Simulation summary

Q: What does r2SCAN meta-GGA give for hexagonal barium titanium sulfide(11-20) surface [P6₃cm]?
A: The ionization potential is 4.52 eV.

Task: estimate the r2SCAN+U+rVV10 result for CoInF₇ [Cm].
Answer: net magnetization 0.00 μ_B/atom

Q: What does r2SCAN+rVV10 give for NaCu₃Te₂(10-14) surface [R3m] (remark: may be polar)?
A: The surface energy per unit area is 0.40 J/m².

Q: What does r2SCAN+U give for CuNb₂F₁₂ [P-1]?
A: The formation energy per atom is -3.08 eV/atom.

Q: What does r2SCAN meta-GGA give for Y₃Fe₄Rh₂Ge₂Si₄ [I4/mmm] (remark: the magnetic order is undecided)?
A: The net magnetization is 0.70 μ_B/atom.

Q: What does r2SCAN+rVV10 give for Sb2Si3S6 [P-1]?
A: The elastic shear modulus is 9 GPa and the Young's modulus is 24 GPa.

Task: estimate the r2SCAN+rVV10 result for MoNi₃As₃ [Pnma].
Answer: ρ 8.51 g/cc, energy relative to the most stable decomposition products 104 meV per atom, energy of cohesion 4.49 eV/atom and DOS at E_F 0.57 per eV per atom

Task: estimate the r2SCAN meta-GGA result for V6NiGe [Pm-3].
Answer: theoretical bandgap 0.00 eV

Q: What does r2SCAN+rVV10 give for SbS₂ [C2/m]?
A: The cell volume per atom is 23.9 Å3/atom.

Task: estimate the r2SCAN meta-GGA result for ScHfFe₆(10-10) surface [P-6m2].
Answer: surface energy per unit area 2.19 J/m²

Task: estimate the r2SCAN+rVV10 result for Ca3Pm3Tl2ON [R3m].
Answer: formation energy per atom -1.29 eV/atom

Q: What does r2SCAN meta-GGA give for Zr2TiN4 [Pnma]?
A: The ρ is 5.89 g/cc, the energy relative to the most stable decomposition products is 84 meV per atom and the energy of cohesion is 6.72 eV/atom.

Task: estimate the r2SCAN meta-GGA result for K4CdAsP [Cm].
Answer: net magnetization 0.00 μ_B/atom

Q: What does r2SCAN+rVV10 give for MgHfSe₃ [R-3]?
A: The cell volume per atom is 23.7 Å3/atom.

Task: estimate the HSE06 hybrid DFT result for Ca₂SnTcO₆ [P2₁/c].
Answer: maximum magnetic moment on an individual atom 1.69 μ_B, magnetization 0.00 T and energy of the lowest non-ferromagnetic order relative to the ferromagnetic state -119 meV per magnetic atom

Task: estimate the PBEsol+DMFT at 600 K with a fixed double counting, paramagnetic result for CoPd₃Se₄ [P4₂/m] (double counting: fixed, bands: pbesol, kelvin: 600).
Answer: theoretical paramagnetic-phase band gap from dynamical mean-field theory 0.0 eV, max. long-lived local moment m_z (DMFT, PM phase) 1.23 μ_B and largest single-axis instantaneous local moment from dynamical mean-field theory 1.57 μ_B